Calculated properties

Calculations on a Ga atom (bonded to 4 O; to 5 O without the defect; 3.17 Å from the defect) at an O vacancy (charge +2; the missing O was bonded to 3 In and 1 Ga; nearest metals Ga at 2.1 Å, In at 2.4 Å, In at 2.6 Å, Ga at 3.2 Å and In at 3.3 Å) in non-crystalline In-Ga oxide of metal composition In:Ga = 2:1 with r²SCAN (remark: not checked against measurements; a learned potential made the glass; without the cell's charged background, about 0.2 eV higher per unit of positive charge; with the core hole its sign may differ) yield an initial-state Ga 1s binding-energy shift (relative to its element's mean in the defect-free film) of -0.37 eV and an initial-state Ga 1s binding-energy shift (relative to the same atom without the defect) of -0.16 eV.
Calculations on β-NbPd3 (relaxed using the r2SCAN functional, c the shortest axis and b the longest) with PBEsol yield a ballistic conductance per area (across the (001) plane) of 0.260 ×10¹⁵ S/m², a ballistic conductance per area (across the (100) plane) of 0.595 ×10¹⁵ S/m², a ballistic conductance per area (across the (010) plane) of 0.203 ×10¹⁵ S/m², a ballistic conductance per area (across the (110) plane) of 0.554 ×10¹⁵ S/m², a ballistic conductance per area (across the (101) plane) of 0.437 ×10¹⁵ S/m² and a ballistic conductance per area (across the (011) plane) of 0.259 ×10¹⁵ S/m².
Calculations on the reaction Zn-O + H2O → Zn-OH + H-O of one molecule with one Zn-O bond in amorphous InGaZnO4 network (at one 2.06 Å bond picked as typical, with the attacked Zn bonded to 5 O, and the leaving O to 1 Ga, 1 Zn and 2 In at angles of 95°, 104° and 125° to the bond) with r2SCAN on r2SCAN+rVV10 geometries (remark: the same calculation in r2SCAN+rVV10 missed its lab check on reaction energies; a learned potential made the glass; other bonds change too; the search is unsure in glasses with a metal; the molecule falls apart with no barrier; includes a lasting rearrangement of the glass) yield a reaction energy (from the free gas and the empty glass, negative if favourable) of 1.24 eV.
Calculations on the gas-phase dissociation [(AlMe2Cl)2]⁻ (rearranged) → AlMe2Cl⁻ + AlMe2Cl with ωB97M-V//ωB97X-D3(BJ) (remark: not checked against measurements) yield a dissociation energy at 0 K of 1.38 eV.
Calculations on the reaction Cu(iPr-amd)* + H* → Cu* + HiPr-amd* on Cu(111) (HiPr-amd: N,N'-diisopropylacetamidine, iPr-amd: N,N'-diisopropylacetamidinate) with RPBE//rev-vdW-DF2 (remark: the saddle is only one stage's, and another may be higher; DFT didn't follow the whole path) yield an activation barrier from the separately adsorbed reactants of 0.99 eV.
Calculations on the gas-phase reaction W(OiPr)6 → WH(OiPr)5 + Me2CO with transition-state theory on ωB97M-V//PBE0-D3(BJ) (remark: not checked against measurements) yield a log10 of the high-pressure rate constant in s⁻¹ (200 °C) of -10.3, a log10 of the high-pressure rate constant in s⁻¹ (300 °C) of -6.0 and a log10 of the high-pressure rate constant in s⁻¹ (400 °C) of -3.0.
Calculations on gaseous AcOtBu (name: tert-butyl acetate) with r2SCAN-D4//ωB97X-D3(BJ) (remark: not checked against measurements; the ion is at best metastable) yield an adiabatic electron affinity (the anion is in loosely held pieces) of 0.05 eV and an anion vertical detachment energy (the anion is in loosely held pieces) of 2.66 eV.
Calculations on SiI2/CoSi2(111) (Si-terminated) with r2SCAN+rVV10//rev-vdW-DF2 (remark: the same calculation in rev-vdW-DF2 missed its lab check) yield an adsorption energy (negative if bound) of -2.91 eV and a formation energy (against HI(g), SiH4(g) and H2(g)) of -2.73 eV.
Calculations on a carbon–carbon defect pair (C_Si–C_i) in diamond cubic Si (Fd-3m, no. 227) (charge -1, spin 1/2, about C2v symmetry, nucleus: C with 1 C at 1.44 Å and 2 Si at 1.85 Å, part of the defect, 1.44 Å from the atom with the most spin) with HSE06 yield a principal ¹³C hyperfine value (smallest in size) of -17.1 MHz, a principal ¹³C hyperfine value (middle in size) of -22.5 MHz, a principal ¹³C hyperfine value (largest in size) of -24.5 MHz and a core-polarization part of the isotropic ¹³C hyperfine coupling of -1.33 MHz.
Calculations on the reaction CH3C* + O* → CH2C* + OH* on W(110) with RPBE//rev-vdW-DF2 yield an activation barrier from the separately adsorbed reactants of 1.84 eV.
With harmonic transition-state theory on RPBE//rev-vdW-DF2, we obtain for the NiSi(010) surface step C2H5(ad) → CH3CH(ad) + H(ad) (Ni/Si-terminated, cell edges b < a < c) a log10 of the forward rate constant in s⁻¹ (200 °C) of 0.0, a log10 of the forward rate constant in s⁻¹ (300 °C) of 2.3, a log10 of the forward rate constant in s⁻¹ (400 °C) of 3.9 and a log10 of the backward rate constant in s⁻¹ (300 °C, per site at unit coverages) of 2.5.
Calculations on H2S(ads) on Si0.5Ge0.5(100)-(2×1)-H, with two H per dimer, one on each atom (adsorbed without dissociation, 0.82/nm²) with r2SCAN+rVV10 (remark: one random arrangement of the alloy) yield a deformation energy of the surface of 0.01 eV, a deformation energy of the adsorbate of 0.00 eV, an interaction energy of the deformed adsorbate and surface of -0.23 eV, a nonlocal dispersion term of the adsorption energy of -0.14 eV, a zero-point energy change on adsorption of 0.04 eV and a highest harmonic wavenumber of the adsorbate of 2688 cm-1.
With r2SCAN+rVV10, we obtain for one H2 molecule in amorphous TiSi2O6 network (at the bottleneck of one simulation cell, within a ring of 3 Ti, 3 Si and 6 O, centered 2.16 Å from the nearest atom of the unperturbed glass, shortest contact H···O 2.19 Å) (remark: a learned potential made the glass) a length of the hop over the barrier of 6.2 Å, a largest net move of an atom of the glass in the hop over the barrier of 0.0 Å, a barrier of that single hop from its shallower side (at coarser settings) of 0.50 eV and a barrier of that single hop from its deeper side (at coarser settings) of 0.55 eV.
Calculations on the reaction Ru(tmm)(CO)3 → Ru(tmm)(CO)2* + CO (Ru(tmm)(CO)3 = tricarbonyl(trimethylenemethane)ruthenium) at a full inhibitor layer of 3-hexyne (bound by hexyne + H* → C6H11*; 2.5 per nm²), less one molecule per cell, on OH-terminated amorphous HfO2 (6.7 OH nm⁻²) (in-plane cell area 1.19 nm², pressure of the gas 10 Pa) with transition-state theory on r2SCAN+rVV10 (remark: not checked against measurements; one patch of a glass that a learned potential made; with estimated vibrations) yield a Arrhenius activation energy of the reaction from the adsorbed state (250 °C) of 2.02 eV, a log10 of the prefactor of the reaction from the adsorbed state in s⁻¹ (250 °C) of 13.2, a log10 of the rate constant of the reaction from the adsorbed state in s⁻¹ (250 °C) of -6.2, a log10 of the reverse rate constant in s⁻¹ (250 °C) of 10.9 and a log10 of the reaction probability per collision (250 °C) of -17.3.
With r²SCAN, we obtain for the 78 O atoms in amorphous In-Zn oxide (In:Zn = 1:5) (defect-free, quenched sample 2) (remark: not checked against measurements; a learned potential made the glass) a mean initial-state O 1s binding-energy shift (of the 8 bonded to 2 In and 2 Zn, relative to the mean of all) of 0.04 eV, a mean initial-state O 1s binding-energy shift (of the 35 bonded to 1 In and 3 Zn, relative to the mean of all) of 0.09 eV and a mean initial-state O 1s binding-energy shift (of the 28 bonded to 4 Zn, relative to the mean of all) of -0.08 eV.
Calculations on a pair of neutral Y and Zr atoms in vacuum (lowest-energy state found, classical scattering from the repulsive branch, as a function of c.m. collision energy) with scalar-relativistic PBE0 (remark: not checked against measurements) yield a momentum-transfer cross section (at 100 eV) of 4.88 Å², a momentum-transfer cross section (at 300 eV) of 3.10 Å², a momentum-transfer cross section (at 1000 eV) of 1.66 Å² and a momentum-transfer cross section (at 3000 eV) of 0.858 Å².
Calculations on 3C-SiC (space group F-43m) doped with 3.0×10²¹ cm⁻³ N occupying 6.25% of the C sites (neutral dopants on a regular lattice, r2SCAN cell of the dopant-free crystal, SOC off) with HSE06 on r2SCAN geometries (remark: not checked against measurements) yield a Fermi level above the conduction band edge (undoped host with as many electrons in jellium) of 1.017 eV.
Calculations on InF4(H2O)2⁻ (aq) (octahedral, spin multiplicity 1) with ωB97M-V/SMD//B3LYP-D4 with no outer waters yield a lowest Wiberg bond order from In to F of 0.41, a highest Wiberg bond order from In to F of 0.42 and a Wiberg bond order from In to water of 0.23.
With r2SCAN-D4//ωB97X-D3(BJ), we obtain for the gas-phase dissociative electron attachment e⁻ + ZrF4(NMe3) → ZrF4⁻ + NMe3 (remark: not checked against measurements) a thermochemical threshold energy at 0 K of 0.54 eV.
Calculations on the reaction O-H* + ZrCl4 → O-ZrCl3* + HCl on OH-terminated amorphous SiO2 (4.1 OH nm⁻²) (simulation cell cross-section 1.45 nm²) with r2SCAN+rVV10 (remark: one patch of a glass that a learned potential made; the slab has a lower form) yield a length of the new Zr-O bond in the product of 1.98 Å.
Calculations on heavily Te-doped GaN (P6₃mc) at a doping level of 9.2×10²⁰ cm⁻³ (2.08% of N replaced) (neutral dopants on a regular lattice, r2SCAN cell of the dopant-free crystal, SOC off) with LAK on r2SCAN geometries (remark: the same calculation in HSE06 missed its lab check) yield a rise of the absorption edge (undoped host with as many electrons in rigid bands) of 1.290 eV, an optical effective mass (undoped host with as many electrons in rigid bands) of 0.420 m_e and a unscreened plasma energy (undoped host with as many electrons in rigid bands) of 1.73 eV.
With HSE06-D3(BJ) on r2SCAN+rVV10 geometries, we obtain for a single BN sheet placed on a single polar sheet of CuInP2Se6 (√7×√7 on 1×1 cells, rotated by 19°, the polar layer strained to fit, as the polar layer's dipole switches from away from BN to toward it) (remark: not checked against measurements; probably too large, from the D3 term) a change in energy of -2.02 meV/Å².
Calculations on the aqueous conversion of [Ta(C3H7NO2)(OH)5] (octahedral, singlet, ligand bound by 1 carboxyl O, protonated at amine N) to [TaO(C3H7NO2)(OH)3(H2O)] (octahedral, singlet, ligand bound by 1 carboxyl O, protonated at amine N) (balanced by liquid water; ligand, in any protonation state: β-alaninate) with ωB97M-V/SMD//B3LYP-D4 with no outer waters (remark: not checked against measurements) yield a standard Gibbs energy change at 25 °C of 5.1 kJ/mol.
With r2SCAN+rVV10, we obtain for the reaction [C5H7O2]* + Mo(MeCp)(CO)2(NO) → [C5H7O2]Mo(MeCp)(CO)(NO)* + CO (Mo(MeCp)(CO)2(NO) = dicarbonyl(methylcyclopentadienyl)(nitrosyl)molybdenum) at a full inhibitor layer of acetylacetone (enol) (bound by Hacac → C5H7O2* + ½ H2; 3.3 per nm²) on bare Mo(110) (1.54 nm² cell) (remark: an unconfirmed saddle) a reacting Mo-O distance at the transition state of 2.42 Å and a reacting Mo-C distance at the transition state of 2.42 Å.
Calculations on the gas-phase dissociation GaMe2(CH2tBu)⁻ → GaMe2⁻ + CH2tBu with ωB97M-V//ωB97X-D3(BJ) (remark: not checked against measurements; the ion is at best metastable) yield a dissociation energy at 0 K of 2.04 eV.
With r²SCAN, we obtain for Ag at the Cu(001)/TiN(001) coincidence interface (0.83 nm² of interface per solute atom, surface cell ratio 13:9, relative rotation 33.7°, residual TiN strain 1.5% / 1.5%) (remark: not checked against measurements; an idealized interface, with no sites tried inside the TiN) a segregation energy from a substitutional site in bulk Cu (negative if bound) (most stable site) of -0.59 eV.
Calculations on the gas-phase dissociative electron attachment e⁻ + Al(SiCl3)Cl2 → Al(SiCl3)Cl + Cl⁻ with r2SCAN-D4//ωB97X-D3(BJ) (remark: not checked against measurements) yield a thermochemical threshold energy at 0 K of 1.28 eV.
With optB88-vdW//rev-vdW-DF2, we obtain for the reaction Co(iPr-amd)2* → Co(iPr-amd)* + iPr-amd* on Co(0001) (iPr-amd: N,N'-diisopropylacetamidinate) (remark: this method puts whole depositions too far uphill) a reaction energy (each species adsorbed separately) of -0.42 eV.
With HSE06 ΔSCF on r2SCAN+rVV10 geometries, we obtain for an O atom (in ClMoO2; bonded to Mo, and to Y of the surface) of reacted MoO2Cl2 (split into ClMoO2 (on O and Y) and Cl (on Y)) on bixbyite Y2O3 exposing an adsorbate-free (111) plane (areal coverage of 0.52 per square nanometer) (remark: not checked against measurements; other products may be lower; less sure, as electrons probably drifted into a level that the hole pulls down) a core-level O 1s binding-energy shift (relative to O bonded to Mo in gaseous MoO2Cl2) of -3.48 eV.
With DD-PBE0 on r2SCAN geometries, we obtain for an extra In atom in hydrogenated amorphous silicon nitride (SiN:H) with 20% H (charge +1, Fermi level at mid-gap, mean over cells' lowest sites) (remark: not checked against measurements; the glass is a bond-switching model; the guest binds to a flaw of the glass in some cells) a solution energy (against a free In atom) of -0.99 eV.
Calculations on a surface Ir atom (bonded to 9 Ir, and to P of the adsorbate; 0.1 Å above the adsorbate-free surface's top heavy atom) beside intact adsorbed PH3 on clean Ir(111) surface (areal coverage of 0.98 per square nanometer) with PBEsol ΔSCF on r2SCAN+rVV10 geometries (remark: its lab check passed, but had no case like this; at best metastable, as a reacted form is lower) yield a core-level Ir 4f7/2 binding energy (from the Fermi level, calibrated to one measured line) of 60.69 eV and a core-level Ir 4f7/2 binding-energy shift (relative to the substrate's own line) of -0.12 eV.
With PBE0-D3(BJ)//ωB97X-D3(BJ), we obtain for the CoBr(CO)2⁻ + CO⁺ ion-pair channel of gas-phase CoBr(CO)3 under electron impact (remark: not checked against measurements; a ground state's spin is unsure) a thermochemical threshold energy at 0 K of 13.18 eV.